formula & method & electron barrier from the first layer into the second [eV] & hole barrier from the first layer into the second [eV] & calculated first layer's gap [eV] & calculated second layer's gap [eV] \\
\hline
Hg$_{0.4375}$Cd$_{0.5625}$S$_{0.0625}$Se$_{0.9375}$/ZnTe grown on ZnTe(001) & HSE06 + spin-orbit coupling & 1.835 & -0.482 & 0.637 & 1.989 \\
InGaSb (43.75% In)/InAlSb (31.25% In) grown on In$_{0.4375}$Ga$_{0.5625}$Sb(001) & HSE06 + spin-orbit coupling & 0.791 & 0.289 & 0.236 & 1.316 \\